Calculated properties

[DFT (PBEsol)] GeBiSbSe4 (space group I-4m2), at 3 GPa: theoretical bandgap energy = 0.00 eV
[optB88-vdW] NbCo (space group P-6m2): theoretical bandgap energy = 0.00 eV